{"formula": "ordered Mg₀.₂₅Hg₀.₇₅S", "sg": "C2/m, No. 12", "xc": "HSE", "ρ_calc [g cm⁻³]": 7.183, "mean nearest-neighbor separation [angstrom]": 2.483, "lattice parameter along the a axis [angstrom]": 13.31, "b lattice parameter [angstrom]": 3.911, "lattice parameter c [angstrom]": 6.788, "conventional unit cell angle β [deg]": 99.38}
{"formula": "SnH2F2", "sg": "C2/c", "xc": "rev-vdW-DF2", "volume [Å^3/atom]": 14}